Simulation summary

When Cs6OS2 [Fm-3m] (temperature: 300) is calculated with self-consistent phonons (a learned potential corrected by PBEsol, on DFT's structure as the potential relaxed it when warm), the lowest static phonon frequency in the superlattice at 300 K (SCPH, PBEsol-corrected potential) is -17 1/cm, the static ω_min of the cell-doubling modes (SCPH, 300 K, PBEsol-corrected potential) is -17 1/cm, the static SCPH frequency of the lowest Γ-point optical mode at 300 K with a PBEsol-corrected potential is -16 1/cm, the σ^A(300 K) from SCPH with the geometry optimized by a PBEsol-corrected ML potential is 0.60 and the atomic volume at 300 K from SCPH with a PBEsol-corrected machine-learning potential is 36.52 Å³/atom.
We ran self-consistent phonons (a learned potential corrected by PBEsol, on DFT's structure as the potential relaxed it when warm) on MgRbAs [P4/nmm] (temperature: 300) and found that its lowest static phonon frequency in the superlattice at 300 K (SCPH, PBEsol-corrected potential) is 27 1/cm, its static ω_min of the cell-doubling modes (SCPH, 300 K, PBEsol-corrected potential) is 27 1/cm, its static SCPH frequency of the lowest Γ-point optical mode at 300 K with a PBEsol-corrected potential is 69 1/cm, its 300 K anharmonicity metric σ computed by SCPH with a machine-learned force field corrected to PBEsol is 0.24, its atomic volume at 300 K from SCPH with a PBEsol-corrected machine-learning potential is 28.71 Å³/atom and its lattice vibrational contribution to the free energy at 300 K within SCPH on a PBEsol-corrected potential is -38.8 meV atom⁻¹.